Calculations on YScNi2B2C2 (P4mm, no. 99) with r²SCAN yield a carbon 2p occupation number per atom of 3.3 and a DOS-weighted average of E − EF over occupied C 2p states of -2.95 eV.
With r²SCAN, we obtain for Ti12Sn3Sb (Pmmm) an antimony 5s occupation number per atom of 1.5, a DOS-weighted average of E − EF over occupied Sb 5s states of -10.72 eV, an antimony 5p occupation number per atom of 3.8 and a DOS-weighted average of E − EF over occupied Sb 5p states of -4.12 eV.
With r2SCAN+rVV10, we obtain for Rb2IrBrCl5 (I4mm, no. 107) a rubidium 4p occupation number per atom of 6.0, a DOS-weighted average of E − EF over occupied Rb 4p states of -9.40 eV, an iridium 5d occupation number per atom of 7.1, a DOS-weighted average of E − EF over occupied Ir 5d states of -2.98 eV, a bromine 4p occupation number per atom of 5.3 and a DOS-weighted average of E − EF over occupied Br 4p states of -2.13 eV.
With r²SCAN, we obtain for Ti4Ni2Pd3 (C2/m, no. 12) a titanium 3d occupation number per atom of 2.9, a DOS-weighted average of E − EF over occupied Ti 3d states of -1.97 eV, a nickel 3d occupation number per atom of 8.8, a DOS-weighted average of E − EF over occupied Ni 3d states of -2.04 eV, a palladium 4d occupation number per atom of 9.2 and a DOS-weighted average of E − EF over occupied Pd 4d states of -3.90 eV.
With r2SCAN+rVV10, we obtain for Cs2NbCl6 (Fm-3m, no. 225) a cesium 5p occupation number per atom of 6.0, a cesium 5p band centre (filled states only, valence band top at zero) of -8.16 eV, a niobium 4d occupation number per atom of 3.5, a chlorine 3p occupation number per atom of 5.5 and a chlorine 3p band centre (filled states only, valence band top at zero) of -3.77 eV.
Calculations on ScCo2Ge4 (Pnma, no. 62) with r²SCAN yield a scandium 3d occupation number per atom of 2.0, a DOS-weighted average of E − EF over occupied Sc 3d states of -2.75 eV, a cobalt 3d occupation number per atom of 8.0, a DOS-weighted average of E − EF over occupied Co 3d states of -1.97 eV, a germanium 4s occupation number per atom of 1.4 and a DOS-weighted average of E − EF over occupied Ge 4s states of -9.13 eV.
Calculations on Fr6PoO6 (R-3) with r2SCAN+rVV10 yield a polonium 6p occupation number per atom of 1.4, a polonium 6p band centre (filled states only, valence band top at zero) of -3.61 eV, an oxygen 2p occupation number per atom of 5.2 and an oxygen 2p band centre (filled states only, valence band top at zero) of -1.01 eV.
Calculations on Na2Y2O(BO3)2 (P2_1/c, no. 14) with r²SCAN yield an yttrium 4d occupation number per atom of 1.1, an yttrium 4d band centre (filled states only, valence band top at zero) of -2.59 eV, a boron 2p occupation number per atom of 1.1, a boron 2p band centre (filled states only, valence band top at zero) of -4.23 eV, an oxygen 2p occupation number per atom of 5.0 and an oxygen 2p band centre (filled states only, valence band top at zero) of -2.27 eV.